PBE0-D3(BJ) gives gaseous WOI3 a center-to-ligand W-I distance of 2.599 Å, a center-to-ligand W-O distance of 1.668 Å, an IAO atomic charge at the W centre of 1.06 e and a Bader charge of the central W atom of 1.86 e.

ωB97X-D3(BJ) gives the metathesis reaction WOCl₄ + SiH₂I₂ → WOCl₃I + SiH₂ClI in the gas phase a d(W–I) of the new bond in the first product of 2.62 Å, a MBO(W–I) for the new bond in the first product of 1.12, a charge on W in the first product from Hirshfeld population analysis of 0.63 e, a distance between the newly bonded Si and Cl atoms in the second product of 2.04 Å, a Mayer bond order (MBO) of the newly formed Si–Cl bond in the second product of 1.18 and a q_Hirshfeld(Si) in product 2 of 0.30 e.

ωB97X-D3(BJ) gives the metathesis reaction WOCl₄ + AlI₃ → WOCl₃I + AlClI₂ in the gas phase a d(W–I) of the new bond in the first product of 2.62 Å, a MBO(W–I) for the new bond in the first product of 1.12 and a charge on W in the first product from Hirshfeld population analysis of 0.63 e.

ωB97X-D3(BJ) gives the gas-phase protolysis WO2Cl2 + HI → WO2ClI + HCl a d(W–I) of the new bond in the first product of 2.58 Å, a MBO(W–I) for the new bond in the first product of 1.13, a charge on W in the first product from Hirshfeld population analysis of 0.70 e, a distance between the newly bonded H and Cl atoms in the second product of 1.28 Å and a Mayer bond order (MBO) of the newly formed H–Cl bond in the second product of 0.99.

PBE0-D3(BJ) predicts that gaseous WOI has a center-to-ligand W-I distance of 2.642 Å, a center-to-ligand W-O distance of 1.678 Å, an IAO atomic charge at the W centre of 0.92 e and a Bader charge of the central W atom of 1.38 e.